First-principles data

interstitial O atom in the vicinity of the a-ZrO2/a-Al2O3 interface, a-Al2O3, 2.7 Å from interface 1, neighbours 1 Al + 1 O at q = +2, 2 Al + 1 Zr at q = -2 by HISS (remark: one site in one model; not converged with the cell's size; its depth differs with its charge; the same calculation in HSE06 missed its lab check) -> transition level above valence band of amorphous ZrO2 (0/-1) 2.29 eV, transition level above valence band of amorphous ZrO2 (-1/-2) 2.23 eV